First-principles data

Task: estimate the TASK result for a C vacancy near the interface of SiO2 on 4H-SiC(11-20) (5.3 Å into the 4H-SiC from interface 1, at a site bonded to 4 Si) (remark: one site in one model; shallow levels aren't counted).
Answer: stable charge with the Fermi level at the VBM of 4H-SiC 2 e and stable charge with the Fermi level at the CBM of 4H-SiC -2 e

Task: estimate the DFT-HSE06 result for an interstitial O defect in the near-interface region of an Al₂O₃/4H-SiC(0001) stack (interface 2, 4H-SiC(0001̄) (C face) against a-Al₂O₃, site 0.5 Å into the Al₂O₃, nearest neighbours 3 Al for charge 0 and 4 Al for charge -2) (remark: one site in one model; shallow levels aren't counted; includes a wider rearrangement of the stack; the defect moves or rebonds away from this site; its depth differs with its charge).
Answer: stable charge with the Fermi level at the VBM of 4H-SiC 0.00 e and stable charge with the Fermi level at the CBM of 4H-SiC -2 e